Computed values

| formula | space group | case | method | remark | formation energy [eV] |
|---|---|---|---|---|---|
| Ta4CN | No. 12 | neutral Ta vacancy defect (VTa) (next to 2 C and 1 N), supercell size: 36 atoms, reference: pure elements | DFT-HSE06 | doubtful: it includes the strain energy of another functional's geometry | 3.94 |
| LaRh6Se8 | No. 148 | neutral Se vacancy defect (VSe) (3-fold site), supercell size: 30 atoms, reference: pure elements | DFT-r2SCAN | - | 2.19 |
| Mg5Pt6Al | Immm | neutral Pt-on-Mg antisite (site 2 of 3), 24-atom cell, from the pure elements | DFT-r2SCAN | - | 1.49 |
| Hf2RhAl3 | No. 166 | neutral antisite Rh on the Hf sublattice (RhHf), supercell size: 24 atoms, reference: pure elements | optB86b-vdW | doubtful: it includes the strain energy of another functional's geometry | -0.21 |
| TaPt2S3Se3 | No. 156 | neutral Pt vacancy defect (VPt) (site 2 of 2), supercell size: 36 atoms, reference: pure elements | rVV10 | - | 3.20 |
| KTiPSe5 | No. 2 | neutral antisite P on the Se sublattice (PSe) (site 4 of 4), supercell size: 32 atoms, reference: pure elements | DFT-HSE06 | - | 1.79 |
| RbKAgP | No. 11 | neutral Ag vacancy defect (VAg), supercell size: 32 atoms, reference: pure elements | DFT-r2SCAN | - | 1.57 |
| Y2ScGaN4 | C2/m | neutral Y vacancy, 32-atom cell, from the pure elements | DFT-r2SCAN | - | 8.22 |
| Al6P2AsSb3 | P3m1 | neutral Al vacancy (next to 3 P and 1 Sb), 48-atom cell, from the pure elements | DFT-PBEsol | doubtful | 3.12 |
| Sr5Ga9 | No. 12 | neutral Ga vacancy defect (VGa) (3-fold site), 42-atom host supercell, Sr-rich regime | DFT-HSE06 | doubtful: it includes the strain energy of another functional's geometry | 1.08 |
| MgLa7 | Fm-3m | neutral La vacancy (next to 10 La and 2 Mg), 32-atom cell, Mg-rich | DFT-r2SCAN | - | 1.55 |
| MgNbPd6 | No. 123 | neutral antisite Mg on the Nb sublattice (MgNb), supercell size: 32 atoms, reference: pure elements | BEEF-vdW | doubtful: it includes the strain energy of another functional's geometry | 0.05 |